First-principles data

[r²SCAN+rVV10 shifted to the HSE06 gap] Sc2BiTl3Te6 (space group C2/m, monoclinic): calculated absorption onset relative to the band gap = 1.05 eV, optical absorption edge at 10 μm⁻¹ (direct transitions only) = 2.12 eV, α_dir(589 nm) = 9.0 per μm, ideal PCE at 0.5 μm absorber thickness (direct transitions only) = 7.3 %
[r2SCAN meta-GGA] SrCdAs2O7 (space group P-1): mean Bader charge on strontium atoms = 1.70 e, mean Bader charge on cadmium atoms = 1.41 e, mean Bader charge on arsenic atoms = 2.81 e, mean Bader charge on oxygen atoms = -1.25 e